Computed values

According to DFT-PBEsol, the (100) surface of ZrTiN (Pmn21) (7.9 Å film) has a DOS within ~0.2 eV of EF of 0.815 states/eV per atom.

At the DFT-PBEsol level, F(i)^× in BaPbF6 (R-3m, No. 166) (+1.6% biaxial (0001) strain, 24-atom supercell, elemental reference states) shows an E_f of 0.8 eV.

According to PET-MAD-S 1.6 (machine-learned potential), a neutral Ga vacancy in YGa2 (P6/mmm) (24-atom cell, Ga-rich) has an E_f of 1.5 eV.

At the DFT (r2SCAN) level, Ga(Zn) in Cd3ZnS2Te2 (Cmm2, No. 35) (site fraction 1/4) shows a substitutional energy of 1.2 eV.